Computed values

According to PET-OMAD-S (machine-learned potential), Al5NP2As2 (R3m) has a formation energy per atom of -0.5 eV atom⁻¹. At the DFT-PBE level, the iridium platinum silicide IrPt3Si4 (I4mm) shows a formation energy per atom of -0.6 eV atom⁻¹. According to DFT-PBEsol, the scandium aluminum gallium nitride Sc2AlGaN4 (P4/mmm) (remark: doubtful: it includes the strain energy of another functional's geometry) has a formation energy per atom of -1.3 eV atom⁻¹. According to r²SCAN+rVV10, In5NP2As2 (R3m) (remark: doubtful: it includes the strain energy of another functional's geometry) has a formation energy per atom of -0.2 eV atom⁻¹. According to DFT-PBE, TaSiC2 (P63mc) has a formation energy per atom of 0.1 eV atom⁻¹. According to PBEsol+D3, CdHg2Te3 (Cm) has a formation energy per atom of -0.1 eV atom⁻¹. At the PBEsol+D3(BJ) level, Ga2TeSe (P3m1) (P3m1-type order, 33% pairs of dissimilar atoms) (remark: doubtful: it includes the strain energy of another functional's geometry) shows a formation energy per atom of -0.4 eV atom⁻¹. At the PBE+U level, Cr3Tl2Se6O18 (P1) shows a formation energy per atom of -1.4 eV atom⁻¹.